Calculated properties

Ta4Nb4V [I4/mmm] | r2SCAN meta-GGA | size of the spin moment per vanadium atom with spin-orbit interaction included 1.64 μ_B
AcNpN$_{2}$I [P2$_{1}$/m] | r2SCAN+rVV10 | size of the spin moment per neptunium atom with spin-orbit interaction included 2.38 μ_B | size of the spin moment per nitrogen atom with spin-orbit interaction included 0.12 μ_B